Calculated properties

HSE06 gives Al6Mg9Na8P16Si in P1, triclinic a theoretical bandgap of 2.43 eV.
HSE06 gives O2Si in Ia-3d, cubic a theoretical bandgap of 7.59 eV. In the lab, O2Si (phase not stated) shows a band gap of 8.95 eV.
HSE06 gives Ba7Nb2O12 in P2/c, monoclinic a theoretical bandgap of 4.56 eV.
HSE06 predicts that CdLi2S4Sn in C2, monoclinic has a theoretical bandgap of 2.89 eV. As measured, CdLi2S4Sn (orthorhombic, Pmn21) has a band gap of 3.26 eV.
HSE06 predicts that O5Pb3 in Cmce, orthorhombic has a theoretical bandgap of 1.93 eV.
HSE06 predicts that Cs4Cu12O32Rb8SbV7 in R3m, rhombohedral has a theoretical bandgap of 3.32 eV.
HSE06 predicts that MgTe in P42/mnm has a theoretical bandgap of 3.28 eV. Measurements on MgTe (phase not stated) find a band gap of 3.5 eV (approximate value).
HSE06 predicts that F20GeZn9 in C2/m, monoclinic has a theoretical bandgap of 4.55 eV.